Fe2Pt2Pd3 [I4/mmm, #139] by MACE-MPA-0 (machine-learned potential) -> single-crystal elastic constant C44 94.35 GPa, polycrystalline Poisson's ratio ν (Hill average) 0.356, longitudinal sound velocity vl (polycrystalline) 4.322 km s⁻¹, polycrystalline shear wave velocity 2.045 km s⁻¹, ΘD (elastic) 280.0 K
Pt3Cd [Pm-3m, #221] by DFT (PBEsol) -> bulk elastic modulus 225 GPa